Computed values

Task: estimate the r2SCAN+SOC result for neutral interstitial C in tetragonal In$_{5}$PtZr in P4/mmm (28-site supercell).
Answer: density of electronic states g(E) within roughly 0.4 eV on either side of the Fermi level 0.376 states/eV per atom

Q: What does r²SCAN give for a neutral Ti-on-Mo antisite in Ti3MoSi4 in Pm (32-atom cell, from the pure elements)?
A: The formation energy E$_{f}$ is -1.16 eV.